DFT results

Crystal; Case; Theory; Remark; Bare-surface work function Φ_0 [eV]
bare Cu(100); ordered monolayer of the thiol C4H10S (R-SH → RS* + ½ H2, R = butyl), 3.94 molecules per nm², 1 per cell; optB88-vdW on rev-vdW-DF2 geometries; "not checked against measurements; noisy by about 0.05 eV"; 4.82